Simulation summary

DFT (PBEsol) predicts that an ordered Si0.5Ge0.5(11-20) slab (#166) (5.9 Å film with H-terminated surfaces) has a slab thickness between the outermost non-H nuclei of 3.962 Å and a closest contact distance among atoms other than hydrogen of 2.350 Å.
DFT (PBEsol) predicts that a Ge(001) slab (#63) (6.6 Å film with H-terminated surfaces) has a slab thickness between the outermost non-H nuclei of 4.084 Å and a closest contact distance among atoms other than hydrogen of 2.443 Å.
DFT (PBE) gives a Si(110) slab (5.8 Å film with H-terminated surfaces) a slab thickness between the outermost non-H nuclei of 3.823 Å and a closest contact distance among atoms other than hydrogen of 2.354 Å.
DFT (PBEsol) gives an alpha-Sn(111) slab (#227) (3.8 Å film with H-terminated surfaces) a slab thickness between the outermost non-H nuclei of 0.833 Å and a closest contact distance among atoms other than hydrogen of 2.790 Å.